DFT results

Compound; Symmetry; Method; Energy separation to the next valence band of the same spin [eV]
monoclinic MgV4O8; C2; r²SCAN+U; 0.31
orthorhombic Na3NpO4; Fmmm; DFT (r2SCAN); 0.18